crystal	space group	system	theory	remark	CBM depth below vacuum [eV]
Sn₂HfF₈	C2/m	sheet, number of layers: 2	r2SCAN+rVV10	-	1.98
K₂NaTiOF₅	I4mm	(100) surface, d_slab = 11.7 Å	HSE12s	-	1.97
CaAl2Si2-type BaMg₂As₂	-	(112̄0) surface, d_slab = 11.2 Å	DFT-r2SCAN	-	2.65
ZrSnS₃Se	Cm	sheet, number of layers: 2	HSE06+D3	doubtful	5.99
Sn2GeSi	Pm	(010) surface, 6.4 Å film, hydrogen-capped	DFT-r2SCAN	-	3.13
InGaTe₂	I4/mcm	(101) surface, d_slab = 7.8 Å	DFT-HSE06	-	3.81
TlAlPo₂	I4/mcm	(101) surface, d_slab = 8.1 Å	mTASK	-	2.60
CaInBr₃	-	(010) film, thickness ≈ 14 Å, Tl substituted for the outermost In	DFT-PBEsol	-	2.70